Computed values

m-HfO₂, In-on-Hf substitution (In_Hf), charge +1, spin 1, about C1 symmetry, nucleus: Hf with 7 O at 2.04 to 2.20 Å, 2.14 Å from the atom with the most spin | DD-PBE0 on HSE06 geometries (remark: a lower, rearranged state exists) | net spin within the atom's Voronoi cell -0.016 electrons
Si, B substitutional paired with Fe in an interstitial position (B_Si–Feᵢ), charge 0, spin 3/2, about C3v symmetry, nucleus: Fe with 1 B at 2.26 Å and 9 Si at 2.40 to 2.81 Å, part of the defect and with the most spin | PBEsol on HSE06 geometries | net spin within the atom's Voronoi cell 2.139 electrons
4H-SiC, N-on-C substitution paired with F in an interstitial position (N_C–Fᵢ), 4H polytype, charge +1, spin 1/2, on the quasi-cubic site of C, about Cs symmetry, nucleus: Si with 1 N at 1.79 Å and 3 C at 1.86 to 1.88 Å, 1.79 Å from the atom with the most spin, mean of 2 alike | DD-PBE0 on HSE06 geometries (remark: this charge is never the stable one) | net spin within the atom's Voronoi cell 0.002 electrons
β-Si₃N₄, Fe in an interstitial position (Feᵢ), charge -2, spin 1, about Cs symmetry, nucleus: Si with 4 N at 1.80 to 1.82 Å and 1 Fe at 2.42 Å, 2.42 Å from the atom with the most spin | DD-PBE0 on HSE06 geometries | net spin within the atom's Voronoi cell -0.071 electrons